DFT results

Formula & Space group & Case & Functional & Remark & Result \\
\hline
wurtzite aluminum nitride & P6$_{3}$mc, No. 186 & Mg substitutional on Al ($\mathrm{Mg_{Al}}$), charge state -1, free-carrier scattering neglected, directionally averaged & r2SCAN + T-matrix and Boltzmann transport & this method missed its lab check on dopants that give free carriers; the defect's scattering is probably a little low & phonon thermal conductivity at 300 K and a defect density of 1 × 10¹⁷ cm⁻³ 344 W/m·K; κ$_{L}$ at 300 K with 1 × 10¹⁸ defects/cm³ 343 W/m·K; k$_{L}$ (300 K, defect conc. 1e19 cm⁻³) 335 W/m·K; lattice thermal conductivity κ$_{L}$ (300 K, 1e20 defects/cm³) 278 W/m·K; lattice part of the thermal conductivity at 300 K with 1 × 10²¹ defects per cm³ 150 W/m·K \\
gaseous Sn(SiCl3)Cl3 & - & - & ωB97X-D3(BJ) & - & magnitude of the dipole moment 2.45 D \\
low-density a-InGaZnO$_{4}$ (ρ = 5.24 g/cm³) & - & Zn atom (neighbours O at 1.90, 1.92 and 1.93 Å; H at 1.79 Å; nearest metal In at 2.94 Å; 1.79 Å from the defect) at interstitial H (charge -1; as H on metal; nearest metals Zn at 1.8 Å, In at 1.9 Å, In at 2.8 Å, Ga at 2.8 Å and In at 3.1 Å) & LAK ΔSCF on r2SCAN geometries & not checked against measurements; a learned potential made the glass; usually not the lowest form at this charge; without the cell's charged background, about 0.2 eV higher per unit of positive charge & zinc 2p core-level binding energy minus its mean value in the film without defects -0.35 eV \\
gas-phase dissociative ionization e⁻ + AlMe(hfac) → Al(hfac)⁺ + CH3 + 2 e⁻ & - & hfac: hexafluoroacetylacetonato & PBE0-D3(BJ)//ωB97X-D3(BJ) & not checked against measurements & thermochemical onset at 0 K 10.75 eV \\
gas-phase dissociative ionization e⁻ + Mo(NtBu)(NH2) → Mo(NtBu) + NH2⁺ + 2 e⁻ & - & - & ωB97M-V//ωB97X-D3(BJ) & not checked against measurements; a ground state's spin is unsure & thermochemical onset at 0 K 15.08 eV \\
a-InZnO (In:Zn = 2:1) & - & In atom (bonded to 6 O; 3.88 Å from the defect) at an O vacancy holding two H (charge +2; as one H on metal and a hydroxyl; the missing O was bonded to 2 In and 2 Zn; nearest metals In at 2.0 Å, Zn at 2.1 Å, In at 2.7 Å, Zn at 3.3 Å and Zn at 3.4 Å) & r2SCAN meta-GGA & not checked against measurements; a learned potential made the glass; without the cell's charged background, about 0.2 eV higher per unit of positive charge; with the core hole its sign may differ & initial-state In 1s core-level binding energy shift relative to the In average in the defect-free film 0.17 eV; ΔE$_{B}$(In 1s, initial state) with respect to the same site in the defect-free cell 0.07 eV \\
Y-substituted wurtzite GaN (8.33% cation-site substitution) & - & (0001) film, biaxial strain ε = -3%, one Ga$_{44}$Y$_{4}$N$_{48}$ quasirandom cell, no domain walls & r2SCAN+rVV10 & not checked against measurements & piezoelectric modulus e$_{33}$ 0.60 C/m2; piezoelectric modulus e$_{31}$ -0.73 C/m2; piezoelectric modulus e$_{15}$ -0.53 C/m2; effective thin-film piezoelectric coefficient e$_{31}$,f -0.93 C/m2 \\
In-Ga-Zn oxide (amorphous, 3:1:1 metal atomic ratio) & - & O atom (neighbours In at 2.16 Å (which has 6 O), In at 2.16 Å (4 O), In at 2.19 Å (5 O), In at 2.34 Å (6 O); 3.25 Å from the defect) at an O vacancy (charge +1; the missing O was bonded to 1 In and 3 Zn; nearest metals In at 2.1 Å, Zn at 2.2 Å, Zn at 2.5 Å, Zn at 2.7 Å and Zn at 3.3 Å) & r2SCAN meta-GGA & not checked against measurements; a learned potential made the glass; it may ionize in a larger cell; this form is never the stable one in HSE06 & one-third of the trace of the ¹⁷O hyperfine tensor -70.7 MHz; ¹⁷O hyperfine tensor eigenvalue closest to zero -63.9 MHz; intermediate-magnitude principal component of the oxygen-17 hyperfine interaction -64.4 MHz; ¹⁷O hyperfine coupling A$_{zz}$ (largest-magnitude principal value) -83.8 MHz \\
freestanding (101)-oriented Hf$_{0.5}$Zr$_{0.5}$O$_{2}$ thin film 8 cation layers thick, cut from the ferroelectric orthorhombic Pca2_1 phase & - & polar axis c, Hf and Zr in alternate planes, at -3% biaxial strain, with 1 × (OH⁻ added on the positive face and H⁺ added on the negative face) per 35 Å² cell & r2SCAN on r2SCAN+rVV10 geometries & not checked against measurements & surface formation energy (mean of both faces, relative to the equally strained crystal and free H2O at 0 K) 1.13 J/m^2; energy relative to the bulk monoclinic (P21/c) phase without strain and free H2O at 0 K 450.2 meV per cation; relative energy of the identically strained bulk counterpart (unstrained monoclinic P21/c bulk taken as zero) 145.3 meV per cation \\
bulk Cu & Fm-3m & etch reaction Cu(s) + 2 CH3COOH(g) → Cu(CH3COO)2(g) + H2(g) & RPBE//r2SCAN+rVV10 & only r2SCAN+rVV10 has a lab check's verdict & total reaction energy per atom removed 1.46 eV \\
zincblende GaN with 33.3% Sc cation substitution & - & zero external stress, random alloy modelled by one Ga$_{32}$Sc$_{16}$N$_{48}$ SQS & r2SCAN meta-GGA & - & lattice parameter a 4.624 angstrom \\
adsorbate-free CoSi$_{2}$(111) cut to expose an intact Si-Co-Si sandwich layer & - & surface Si atom (bonded to 3 Co and 3 Si, and to F of the adsorbate; 0.1 Å below the adsorbate-free surface's top heavy atom; one of 2 alike) beside reacted NF3 (split into N (on Co and Si) and 3 × F (on Si)), adsorbed at a surface density of 0.91 × 10¹⁴ per cm² & r2SCAN ΔSCF on r2SCAN+rVV10 geometries & its lab check passed, but had no case like this; other products may be lower & Si 2p3/2 core-level binding energy (CLBE, Fermi-level reference, aligned to one measured peak) 99.92 eV; Si 2p3/2 core-level shift with respect to the substrate line 0.53 eV; initial-state Si 2p3/2 chemical shift referenced to the substrate signal 0.36 eV; final-state term of ΔE$_{B}$(Si 2p3/2) relative to the substrate peak 0.17 eV \\